Simulation summary

With r2SCAN+rVV10, we obtain for a-HfLuON (31 at.% Hf, 5.9 at.% Lu, 47.3 at.% O and 15.8 at.% N) (remark: a learned potential made the glass) a material density of 9.778 g/cm^3, a Young's modulus E of 148 GPa, a mean coordination of the cations of 6.16, an average bond length of 2.148 angstrom and a ΔEf of -3.20 eV/atom.
With r2SCAN, we obtain for amorphous Ca-Zr-La alloy (20 at.% Zr and 12 at.% La, balance Ca) (remark: a learned potential made the glass) a material density of 2.678 g/cm^3, an average coordination number of 12.2, an average bond length of 3.775 angstrom and a ΔEf of 0.165 eV/atom.